DFT results

- clean Ru(0001) vs. AlN(0001) with 75% of the surface Al atoms terminated by NH2 and 25% by NH3, initial uptake of tricarbonyl(1,3-cyclohexadiene)ruthenium with no inhibitor, precursor at 10 Pa: transition-state theory on r2SCAN+rVV10 (no better than guessing on published processes) (remark: this method missed its lab check on sticking probabilities; first steps on ideal surfaces, not a film's selectivity; this approach missed its lab check on selectivity; uptake on Ru(0001) may be too high) lg of the substrate-to-substrate uptake rate ratio, Ru(0001) divided by AlN, T = 150 °C 23.0, lg of the substrate-to-substrate uptake rate ratio, Ru(0001) divided by AlN, T = 250 °C 19.4, lg of the substrate-to-substrate uptake rate ratio, Ru(0001) divided by AlN, T = 350 °C 17.0